(11-20)-oriented In3Al2P5 surface (space group No. 160), 6.1 Å film by PBEsol -> electron affinity χ 4.88 eV